InGaZnO4 (amorphous, low density, 5.53 g/cm³), In atom (with a share of the trapped electrons; neighbours O at 2.14, 2.18, 2.18 and 2.59 Å; nearest metal Zn at 2.64 Å; 2.88 Å from the defect) at an O vacancy holding one H (charge -1; as H on metal; the missing O was bonded to 1 Ga and 2 Zn; nearest metals Ga at 1.8 Å, Zn at 2.1 Å, Zn at 2.6 Å, In at 2.9 Å and Ga at 3.1 Å) / r2SCAN (remark: a learned potential made the glass; the structure isn't a minimum in HSE06; it may ionize in a larger cell; metals trap two of the electrons, and in HSE06 such forms are almost never as stable as charge +1; includes a lasting rearrangement of the glass) / s-electron gain inside the atomic sphere vs. the same atom with no defect 0.17